Simulation summary

compound  symmetry  functional  remark  result
InSbSeS2  R-3m  HSE06+D3  -  HSE06 main Raman peak position in the region above 50 cm⁻¹ 293 1/cm; HSE06 differential Raman cross section per unit volume of the most intense peak above 50 cm⁻¹ 17926.7 10⁻⁹ per cm and steradian; HSE06-calculated total Raman efficiency S<sub>tot</sub> for shifts above 50 cm⁻¹ without LO lines 60005.4 10⁻⁹ per cm and steradian; fraction of the total integrated Raman intensity in the strongest peak (HSE06) 30 %; ω<sub>max</sub>(Γ) in HSE06 without LO-TO splitting 293 1/cm
tetragonal RbPrSe<sub>4</sub>  P4/nbm, no. 125  HSE  -  HSE06 main Raman peak position in the region above 50 cm⁻¹ 269 1/cm; HSE06 differential Raman cross section per unit volume of the most intense peak above 50 cm⁻¹ 3527.7 10⁻⁹ per cm and steradian; HSE06-calculated total Raman efficiency S<sub>tot</sub> for shifts above 50 cm⁻¹ without LO lines 5732.6 10⁻⁹ per cm and steradian; fraction of the total integrated Raman intensity in the strongest peak (HSE06) 62 %; ω<sub>max</sub>(Γ) in HSE06 without LO-TO splitting 276 1/cm
cubic ThIrSb  F-43m, no. 216  HSE  -  HSE06 main Raman peak position in the region above 50 cm⁻¹ 104 1/cm; HSE06 differential Raman cross section per unit volume of the most intense peak above 50 cm⁻¹ 31333.8 10⁻⁹ per cm and steradian; HSE06-calculated total Raman efficiency S<sub>tot</sub> for shifts above 50 cm⁻¹ without LO lines 33495.4 10⁻⁹ per cm and steradian; fraction of the total integrated Raman intensity in the strongest peak (HSE06) 94 %; ω<sub>max</sub>(Γ) in HSE06 without LO-TO splitting 157 1/cm
tetragonal CaLaH<sub>3</sub>F<sub>2</sub>  P-4m2, no. 115  HSE  with a line 76% as strong at 1047 cm⁻¹  HSE06 main Raman peak position in the region above 50 cm⁻¹ 84 1/cm